Computed values

With r²SCAN, we obtain for YNi4Zn (P-6m2, #187) a net moment of 0.04 μB per atom.
Calculations on URuSb2 (P4/nmm, #129) with r²SCAN yield a net moment of 0.00 μB per atom.
With r2SCAN+rVV10, we obtain for LiRuO3 (R3c) a net moment of 0.00 μB per atom.
With r2SCAN+U, we obtain for AgFeCrF7 (Cc) a net moment of 0.00 μB per atom.